Calculated properties

When Al substituting for Si in HfWSi (Pnma) (1 in 8) is calculated with DFT-r2SCAN, the substitution energy E_sub is 1.02 eV.
When Li incorporated on the Zn sublattice (next to 2 Pd and 10 Zn) in PdZn8 (I4/mmm) (1 out of 24) is calculated with WC (remark: doubtful: it includes the strain energy of another functional's geometry), the substitution energy E_sub is -0.59 eV.
When Nb incorporated on the Fe sublattice (8-fold site) in η-Fe5Si3 (1 out of 20) is calculated with PET-OMat-S (machine-learned potential), the substitution energy E_sub is 1.86 eV.
We ran MACE-MPA-0 (machine-learned potential) on H incorporated on the O sublattice (4-fold site) in Zr3GeO8 (Fmm2) (1 out of 16) and found that its substitution energy E_sub is 3.29 eV.
We ran MS1 on Pb substituting for Na in Na2AgP (Cmcm) (1 in 16) (remark: doubtful: it includes the strain energy of another functional's geometry) and found that its substitution energy E_sub is 1.61 eV.
We ran DFT-HSE06 on S incorporated on the O sublattice (site 1 of 3) in ScAg3As2O8 (C2/m) (1 out of 16) and found that its substitution energy E_sub is 2.77 eV.
When Mo incorporated on the Hf sublattice (next to 6 N) in Hf2Nb2CN3 (P4/mmm) (1 out of 8) is calculated with PET-OMat-S (machine-learned potential), the substitution energy E_sub is 3.09 eV.
We ran DFT-PBEsol on Cd incorporated on the Sc sublattice (site 2 of 2) in Sc3ZrGa12 (P4/mmm) (1 out of 6) and found that its substitution energy E_sub is 2.98 eV.
We ran MACE-MPA-0+D3(BJ) (machine-learned potential) on Ru incorporated on the In sublattice in InSb (indium(III) antimonide) (1 out of 16) and found that its substitution energy E_sub is 1.28 eV.
We ran DFT-PBEsol on Mn incorporated on the Ti sublattice in Ti2VAu (P42/mmc) (1 out of 16) and found that its substitution energy E_sub is 0.60 eV.
When Cd incorporated on the Ag sublattice in Sc2AgAl2 (P4/mbm) (1 out of 6) is calculated with DFT-r2SCAN, the substitution energy E_sub is -0.06 eV.
When Sn incorporated on the Ga sublattice (site 2 of 2) in Ga3AlAs2Sb2 (C2) (1 out of 12) is calculated with DFT-HSE06 (remark: doubtful: it includes the strain energy of another functional's geometry), the substitution energy E_sub is 1.50 eV.
We ran DFT-PBEsol on Hf substituting for Lu in LuCuO2 (P63/mmc) (1 in 8) (remark: doubtful: the cell's symmetry or starting geometry may have kept it from a lower structure) and found that its substitution energy E_sub is 1.89 eV.
When Pb incorporated on the Ge sublattice (next to 1 S) in SnGe3S2Te2 (Pm) (1 out of 12) is calculated with PET-OMAD-S (machine-learned potential), the substitution energy E_sub is -0.45 eV.
We ran OFR2 on Bi incorporated on the Sb sublattice (3-fold site) in Sb2AsSe2 (C2/m) (1 out of 12) (remark: doubtful: it includes the strain energy of another functional's geometry) and found that its substitution energy E_sub is -0.14 eV.
We ran DFT-PBEsol on Nb substituting for Zr in Zr4CoAg (P4/mcc) (1 in 16) and found that its substitution energy E_sub is 0.48 eV.
We ran DFT-PBEsol on W incorporated on the Rh sublattice (12-fold site) in Rh2Al5 (P63/mmc) (1 out of 8) and found that its substitution energy E_sub is 3.06 eV.
We ran DFT-PBEsol on Co substituting for Ir (site 1 of 2) in CrRuIr6 (P4/mmm) (1 in 24) and found that its substitution energy E_sub is 0.36 eV.
When Sb incorporated on the Te sublattice (next to 4 Tl and 2 Zr) in Tl4ZrTe4 (C2/m) (1 out of 12) is calculated with r2SCAN+rVV10+SOC (remark: doubtful: it includes the strain energy of another functional's geometry), the substitution energy E_sub is 1.25 eV.
When Bi incorporated on the Hg sublattice in AgHg2GaSe4 (I-42m) (1 out of 8) is calculated with N12 (remark: doubtful), the substitution energy E_sub is 0.70 eV.
When Li incorporated on the Ag sublattice (14-fold site) in La4PdAg3 (P4/mmm) (1 out of 12) is calculated with DFT-r2SCAN, the substitution energy E_sub is 0.58 eV.
When Sb incorporated on the Cr sublattice (site 2 of 2) in Cr4AuGeC2 (P-6m2) (1 out of 16) is calculated with DFT-r2SCAN (remark: doubtful: the cells may be in different spin or electronic states, so their differences needn't come from the stated change), the substitution energy E_sub is -1.31 eV.
When Ti incorporated on the Zr sublattice (14-fold site) in MgZr6N (P-1) (1 out of 18) is calculated with DFT-HSE06, the substitution energy E_sub is 0.36 eV.
We ran SevenNet-l3i5 (machine-learned potential) on In substituting for Tl in CaTl2O4 (Cmcm) (1 in 12) and found that its substitution energy E_sub is -2.28 eV.
When Sr incorporated on the In sublattice (site 1 of 3) in Pt3In2 (P63/mmc) (1 out of 16) is calculated with DFT-r2SCAN (remark: doubtful), the substitution energy E_sub is 0.28 eV.
When Hg incorporated on the Au sublattice (site 4 of 7) in Au13Cu3 (Amm2) (1 out of 26) is calculated with DFT-r2SCAN, the substitution energy E_sub is 0.17 eV.
When Bi incorporated on the Ti sublattice in Ti3Ni4 (R-3) (1 out of 12) is calculated with DFT-PBEsol (remark: doubtful: the cells may differ in a second way, such as a distortion that only some of them made, so their differences needn't come from the stated change), the substitution energy E_sub is 1.16 eV.
When S incorporated on the As sublattice (site 1 of 2) in Al3PAsSb (P3m1) (1 out of 8) is calculated with DFT-r2SCAN, the substitution energy E_sub is 0.34 eV.
We ran DFT-r2SCAN on W incorporated on the Bi sublattice in La2BiSbTe2 (P-4m2) (1 out of 4) (remark: doubtful) and found that its substitution energy E_sub is 4.43 eV.
We ran N12 on Ga substituting for Ge in Ge3Si3N8 (R3) (1 in 6) (remark: doubtful: it includes the strain energy of another functional's geometry) and found that its substitution energy E_sub is 0.89 eV.
When H incorporated on the O sublattice (site 4 of 5) in Sr2Ta2O7 (strontium pyrotantalate) (Cmcm) (1 out of 28) is calculated with DFT-r2SCAN, the substitution energy E_sub is 5.32 eV.
When Nb incorporated on the Zr sublattice in Zr2Pd9Ge (P4/mmm) (1 out of 4) is calculated with DFT-r2SCAN, the substitution energy E_sub is 1.91 eV.